Computed values

[rev-vdW-DF2] substitutional nitrogen impurity on a host site 4.0 Å below the stepped (321) face of molybdenum, optimized geometry has N off its nominal site (remark: this method missed its lab check on pure metals): substitution energy (N taken from gaseous NH3 minus 3/2 H2, Mo returned to solid Mo) = 2.21 eV
[transition-state theory on r²SCAN+rVV10] bare Cu(111), reaction Ru(EtCp)2 → Ru(EtCp)* + EtCp* (Ru(EtCp)2 = bis(ethylcyclopentadienyl)ruthenium) at a full inhibitor layer of iodoethane (bound by EtI → C2H5* + I*; 2.7 per nm²), less one molecule per cell,, 1.48 nm² cell, gas at 10 Pa (remark: not checked against measurements; an unconfirmed saddle; the inhibitors move aside, over an unknown barrier; with estimated vibrations): log10 of the net rate per site in s⁻¹, ignoring competing reactions (150 °C) = -15.8, log10 of the net rate per site in s⁻¹, ignoring competing reactions (250 °C) = -12.9, log10 of the net rate per site in s⁻¹, ignoring competing reactions (350 °C) = -11.0
[HSE06 on r²SCAN geometries] amorphous In-Ga oxide (In:Ga = 3:1), In atom (bonded to 6 O; 3.86 Å from the defect) at interstitial H (charge +1; as a hydroxyl; nearest metals In at 2.5 Å, In at 2.7 Å, In at 2.7 Å, In at 2.9 Å and In at 3.0 Å) (remark: such values missed their lab check, which had only other elements; a learned potential made the glass; includes a lasting rearrangement of the glass): quadrupole coupling C_Q of ¹¹⁵In = -142 MHz
[transition-state theory on optB88-vdW//r²SCAN+rVV10] non-crystalline SiO2 with 4.1 surface OH groups per square nanometer, reaction O-H* + HfCpCl3 → O-Hf(C5H5)Cl2* + HCl (HfCpCl3 = trichloro(cyclopentadienyl)hafnium) at a full inhibitor layer of acetic acid (bound by AcOH + OH* → C2H3O2* + H2O; 3.4 per nm²), 10 Pa gas pressure, 1.45 nm² cell (remark: not checked against measurements; an unconfirmed saddle; one patch of a glass that a learned potential made; the slab has a lower form; with estimated vibrations): log10 of the rate constant of the reaction from the adsorbed state in s⁻¹ (250 °C) = -1.3
[r²SCAN+rVV10] amorphous HfO2 film surface carrying 6.7 fluorine atoms per nm², top Hf atom (originally bonded to 5 F and 1 O) carrying 1 I (the surface has 1 F fewer), 1.19 nm^2 surface supercell (remark: one patch of a glass that a learned potential made; the surface is metastable, as it has a lower form): Bader charge of the Hf atom = 2.81 e, outward displacement of the Hf atom = 0.01 Å, length of the Hf atom's shortest bond to the surface = 2.01 Å, number of the Hf atom's remaining bonds to the surface = 5
[r²SCAN + Boltzmann transport with a constant relaxation time] CoTaB2 (Pnma), structure optimized with r2SCAN, axes chosen so that c > a > b (remark: this method missed its lab check on Hall coefficients for a constant mean free path; a component's sign depends on the scattering that is assumed): ordinary weak-field Hall coefficient at 295 K (negative if electron-like) (field along a) = 4.71 ×10⁻¹⁰ m³/C, ordinary weak-field Hall coefficient at 295 K (negative if electron-like) (field along b) = 2.49 ×10⁻¹⁰ m³/C, ordinary weak-field Hall coefficient at 295 K (negative if electron-like) (field along c) = -1.52 ×10⁻¹⁰ m³/C, ordinary weak-field Hall coefficient at 295 K (negative if electron-like) (averaged over directions) = 1.89 ×10⁻¹⁰ m³/C
[GGA-PBEsol] RP-type layered perovskite Ca3Ti2O7, Cmc21, zero stress, ideal RP cell axes, a ≤ b (remark: the same calculation in r2SCAN+rVV10 missed its lab check; the cell is polar, so this may be a frozen ferroelectric's response): soft-mode frequency along a = 128 cm-1, soft-mode frequency along b = 128 cm-1, soft-mode frequency along c = 212 cm-1, soft-mode share of the ionic permittivity along a = 0.37, soft-mode share of the ionic permittivity along b = 0.37, soft-mode share of the ionic permittivity along c = 0.29
[HSE06-D3(BJ) on r²SCAN+rVV10 geometries] 4-layer WSe2 with AbA BcB CaC AcA stacking, site letters run upward through the stack, cations lowercase and anions uppercase (remark: not checked against measurements): electrostatic potential step (vacuum above minus below) = -91.2 mV, out-of-plane 2D polarization (positive upward) = -0.808 pC/m
[r²SCAN] amorphous Ga-Zn-O with Ga:Zn = 1:5, Zn atom (with a share of the trapped electrons; neighbours O at 1.95 and 1.96 Å; H at 2.00 Å; nearest metal Zn at 2.46 Å; 1.44 Å from the defect) at an O vacancy holding one H (charge -1; as H on metal; the missing O was bonded to 4 Zn; nearest metals Zn at 1.4 Å, Zn at 1.6 Å, Zn at 1.8 Å, Zn at 2.2 Å and Zn at 3.6 Å) (remark: not checked against measurements; a learned potential made the glass; metals trap two of the electrons, and in HSE06 such forms are almost never as stable as charge +1; without the cell's charged background, about 0.2 eV higher per unit of positive charge; with the core hole its sign may differ): initial-state Zn 1s binding-energy shift (relative to its element's mean in the defect-free film) = 1.21 eV, initial-state Zn 1s binding-energy shift (relative to the same atom without the defect) = 1.39 eV
[GGA-PBEsol] wurtzite AlN co-doped with Ca (8.33% of cation sites) and V (4.17% of cation sites), 0 GPa, Al42Ca4V2N48 quasirandom supercell, single configuration: static permittivity perpendicular to c (at fixed strain) = 9.42, static permittivity along c (at fixed strain) = 11.40
[RPBE//rev-vdW-DF2] SiF3CH3 adsorbed on Si-terminated tetragonal MoSi2(112) precovered with 14.5 F per nm², 1.24 nm² cell (remark: the same calculation in rev-vdW-DF2 missed its lab check on clean surfaces; the surface itself rearranges; the layer rearranges into a lower form than its reference; an adsorbed state may be short-lived; may include a further rebuilding of the surface): adsorption energy (negative if bound) = 0.12 eV, change in adsorption energy from the clean surface (positive if weaker) = 0.01 eV
[HSE] C (Fd-3m), complex formed by a C interstitial and a C interstitial, minimum-energy configuration at every charge state: change in formation energy at a hydrostatic volume change of -1.5% (charge +1, Fermi level at the valence band top) = 829 meV, change in formation energy at a hydrostatic volume change of +1.5% (charge +1, Fermi level at the valence band top) = -807 meV, change in formation energy at -1% strain under uniaxial stress along [110] in the most favourable orientation (charge +1, Fermi level at the valence band top) = 165 meV, change in formation energy at +1% strain under uniaxial stress along [110] in the most favourable orientation (charge +1, Fermi level at the valence band top) = -783 meV
[RPBE-D3//r²SCAN+rVV10] GeCl4 adsorbed on monolayer MoS2 (freestanding), coverage 0.72 × 10¹⁴ cm⁻², molecular state (remark: not checked against measurements): adsorption energy (negative if bound) = -0.44 eV
[CCSD(T)//PBE0-D3(BJ)] gas-phase reaction GeF4(C2H4) → GeF4 + C2H4 (remark: not checked against measurements; a ligand is only loosely held): bond dissociation enthalpy at 298 K = 7.5 kJ/mol
[ωB97M-V//ωB97X-D3(BJ)] gas-phase dissociation S2F10⁺ → SF5⁺ + SF5, parent molecule: disulfur decafluoride (remark: not checked against measurements): dissociation energy at 0 K = 0.02 eV
[PBEsol + Landauer transport] H at an interstitial site of the Σ5(210)[001] STGB in Al3Sc (L12 structure), solute coverage 0.89 atoms/nm² (remark: the same calculation in r2SCAN missed its lab check on pure metals' clean boundaries; may not be converged): specific resistance added to the clean boundary's = 0.11 fΩ m², specific resistance = 1.58 fΩ m², mean electron reflection probability = 47.8 %, Landauer conductance per area = 0.3019 ×10¹⁵ S/m²
[CCSD(T)//PBE0-D3(BJ)] gas-phase reaction BMe2Et → BHMe2 + C2H4 (remark: not checked against measurements): reaction enthalpy at 298 K = 133.0 kJ/mol
[HSE] MgO, complex formed by a Mg monovacancy and an O monovacancy, minimum-energy configuration at every charge state (remark: not checked against measurements): relaxation volume (charge 0) = 4.0 Å³, slope of the formation energy with tensile biaxial strain in the (001) plane (charge 0, minimum over orientations) = -117 meV/%, slope of the formation energy with tensile biaxial strain in the (001) plane (charge 0, maximum over orientations) = -27 meV/%, slope of the formation energy with tensile strain under uniaxial stress along [110] (charge 0, minimum over orientations) = -56 meV/%, slope of the formation energy with tensile strain under uniaxial stress along [110] (charge 0, maximum over orientations) = -13 meV/%
[optB88-vdW//rev-vdW-DF2] the reaction CH3NC(CH2)NCH2* → CH3NCCH2* + CH2N* on Si-terminated MnP-type RhSi(011) (axes b < a < c) (remark: the same calculation in rev-vdW-DF2 missed its lab check): activation barrier from the adsorbed reactant = 0.79 eV
[DD-RSH-CAM] β-Ga2O3 (C2/m), substitutional K impurity at the Ga site, at the 4i position with 6 O nearest neighbours at 2.00 Å on average: distance from the K atom to its nearest neighbour, O (charge 0) = 2.28 Å, displacement of the K atom from the lattice site (charge 0) = 0.15 Å, distance from the K atom to its nearest neighbour, O (charge -1) = 2.29 Å, displacement of the K atom from the lattice site (charge -1) = 0.28 Å, distance from the K atom to its nearest neighbour, O (charge -2) = 2.29 Å, displacement of the K atom from the lattice site (charge -2) = 0.21 Å
[r²SCAN+rVV10 with HSE06 band edges] AlSb, substitutional P impurity at the Sb site, dopant-favourable growth limit, (Δμ_P, Δμ_Sb) = (-1.46, -0.48) eV with respect to the elements (remark: the defect may not keep this charge in a larger cell; not checked against measurements): formation energy with Fermi level at valence band top (charge -1) = 2.51 eV, formation energy with Fermi level at valence band top (charge -2) = 4.91 eV
[harmonic transition-state theory on RPBE//rev-vdW-DF2] the reaction RuH* + H* → Ru* + H2* on Al-terminated RuAl(100) (remark: the saddle is only one stage's, and another may be higher; DFT didn't follow the whole path): log10 of the forward rate constant in s⁻¹ (200 °C, per site at unit coverages) = 10.2, log10 of the forward rate constant in s⁻¹ (300 °C, per site at unit coverages) = 11.3, log10 of the forward rate constant in s⁻¹ (400 °C, per site at unit coverages) = 12.1
[r²SCAN+rVV10] Zn-substituted perovskite SrTiO3 (1 Zn on Sr sites per 8 formula units), stress-free, space group Amm2 (remark: not checked against measurements): share of O in the valence band edge = 0.98, share of Ti in the conduction band edge = 0.92, share of O in the conduction band edge = 0.06
[LAK on r²SCAN geometries] amorphous In-Zn oxide (In:Zn = 1:5), O atom (bonded to 1 In and 3 Zn; 2.82 Å from the defect) at an O vacancy holding one H (charge -1; as H on metal; the missing O was bonded to 4 Zn; nearest metals Zn at 1.8 Å, Zn at 1.9 Å, Zn at 2.4 Å, Zn at 2.6 Å and Zn at 3.2 Å) (remark: such values missed their lab check; a learned potential made the glass; it may ionize in a larger cell; metals trap two of the electrons, and in HSE06 such forms are almost never as stable as charge +1): quadrupole coupling C_Q of ¹⁷O = -1.53 MHz